Computed values

formula  symmetry  method  result
CdCoPu2O8  Cmmm, no. 65  r2SCAN+U  shortest Pu–O distance 1.90 angstrom; shortest Co–O distance 2.04 angstrom; shortest Cd–O distance 2.14 angstrom
AmMo(PO4)2  C2/m, no. 12  r2SCAN+U  shortest P–O distance 1.50 angstrom; shortest Mo–O distance 2.07 angstrom; shortest Am–O distance 2.42 angstrom